Simulation summary

With DFT (PBEsol), we obtain for Li2TaNbO6 [R-3] (+3% biaxial strain in the (0001) plane) an a of 5.321 Å, a lattice parameter c of 13.44 Å, a mass per unit volume of 5.800 g/cm³, a ⟨dNN⟩ of 2.009 Å, a shortest center-to-vertex distance in the Nb coordination polyhedron of 1.990 Å and a distance from niobium to the furthest atom in its first coordination sphere of 1.990 Å. Calculations on MgNi2Ti2O8 [Cmce] with PBE+U yield an a of 6.022 Å, a b of 11.59 Å and a lattice parameter c of 8.361 Å.